DFT results

formula & space group & system & functional & remark & result \\
\hline
Hf2Ti2VN5 & R-3m & - & AM05 & - & density of states within about 0.4 eV of the Fermi level 0.478 states/eV per atom \\
SrAuZn2Ga & Fmm2 & - & r2SCAN & - & density of states within about 0.4 eV of the Fermi level 0.428 states/eV per atom \\
Au2GeSb & R-3m & neutral antisite Ge on the Sb sublattice (Ge_Sb), 28-atom cell & r2SCAN+rVV10 & - & density of states within about 0.4 eV of the Fermi level 0.434 states/eV per atom \\
La6SbTe3S2 & C2/m & P incorporated on the S sublattice (P_S), 1 in 6 & PBEsol & - & density of states within about 0.4 eV of the Fermi level 0.527 states/eV per atom \\
AlTi4C2S & P-6m2 & neutral vacancy on the Ti sublattice (V_Ti) (site 1 of 2), 32-atom cell & r2SCAN & - & density of states within about 0.4 eV of the Fermi level 0.372 states/eV per atom \\
InCuGa2O4 & P-1 & Br substituting for O (site 2 of 4), 1 in 16 & r2SCAN & - & density of states within about 0.4 eV of the Fermi level 0.105 states/eV per atom \\
ZnAg2Ca3 & Cmmm & neutral interstitial H atom (H_i), 24-atom cell & PBEsol & - & density of states within about 0.4 eV of the Fermi level 0.647 states/eV per atom \\
LaScGa6 & P4/mmm & neutral Sc vacancy, 32-atom cell & LDA & - & density of states within about 0.4 eV of the Fermi level 0.465 states/eV per atom \\
Ga3AlRh4Li8 & P-43m & Cd incorporated on the Ga sublattice (Cd_Ga), 1 in 6 & optB88-vdW & - & density of states within about 0.4 eV of the Fermi level 0.326 states/eV per atom \\
Ta8Cr & I4/mmm & neutral Ta vacancy (8-fold site), 27-atom cell & TM & - & density of states within about 0.4 eV of the Fermi level 1.234 states/eV per atom \\
AlZnY2 & P4/mmm & neutral interstitial H atom (H_i), 32-atom cell & HSE06 & - & density of states within about 0.4 eV of the Fermi level 0.429 states/eV per atom \\
AgYMg2 & Cmcm & - & LDA & - & density of states within about 0.4 eV of the Fermi level 0.627 states/eV per atom \\
RhPtPd6 & P4/mmm & - & WC & - & density of states within about 0.4 eV of the Fermi level 1.687 states/eV per atom \\
Cu4AuLa & F-43m & - & v2-sregTM & - & density of states within about 0.4 eV of the Fermi level 0.466 states/eV per atom \\
Ti5Sn3 & P63/mcm & As substituting for Sn, 16.7% As & PBEsol & - & density of states within about 0.4 eV of the Fermi level 0.888 states/eV per atom \\
Al8C3N4 & R-3m & Sn incorporated on the Al sublattice (Sn_Al) (next to 1 C and 3 N), 1 in 24 & LDA & - & density of states within about 0.4 eV of the Fermi level 0.050 states/eV per atom \\
ordered ScTe0.5Se0.5 & R-3m & neutral interstitial Te (Te_i), 28-atom cell & MS1 & - & density of states within about 0.4 eV of the Fermi level 0.557 states/eV per atom \\
Sn3Cu8Sc & P3m1 & neutral vacancy on the Sn sublattice (V_Sn) (next to 12 Cu and 4 Sn), 36-atom cell & r2SCAN & - & density of states within about 0.4 eV of the Fermi level 0.338 states/eV per atom \\
InZn12 & C2/m & - & PBEsol & - & density of states within about 0.4 eV of the Fermi level 0.325 states/eV per atom \\
RuMn3S6 & R-3 & neutral Mn vacancy (site 2 of 2), 30-atom cell & PBEsol & not the ground state & density of states within about 0.4 eV of the Fermi level 0.546 states/eV per atom; spin polarisation near the Fermi level -11.65 %; net spin moment of the cell 19.51 μB; largest spin moment on one atom 2.519 μB \\
Cu4Ca2GeAs3 & P-4m2 & neutral vacancy on the As sublattice (V_As) (5-fold site), 30-atom cell & r2SCAN & - & density of states within about 0.4 eV of the Fermi level 0.294 states/eV per atom \\
Mo5WC3 & Cm & neutral vacancy on the W sublattice (V_W), 36-atom cell & WC & - & density of states within about 0.4 eV of the Fermi level 0.502 states/eV per atom \\
brownmillerite GaMnSr2O5 & - & neutral interstitial Ga (Ga_i), 36-atom cell & r2SCAN & - & density of states within about 0.4 eV of the Fermi level 0.039 states/eV per atom; spin polarisation near the Fermi level 99.98 %; net spin moment of the cell 17 μB; largest spin moment on one atom 3.627 μB \\
Co4Ba3Ge4 & I-43m & - & HISS & doubtful: a missing or small moment may come from starting with too little spin, or none & density of states within about 0.4 eV of the Fermi level 0.579 states/eV per atom \\